DFT results

A hydroxyl's O at an O vacancy holding two H (charge +2) in InGaZnO$_{4}$ in the amorphous phase was studied in LAK ΔSCF on r²SCAN geometries (remark: a learned potential made the glass; some sites aren't minima in HSE06; some sites include a lasting rearrangement of the glass), where its 1σ of the O 1s CLS (N = 15 sites) equals 0.48 eV.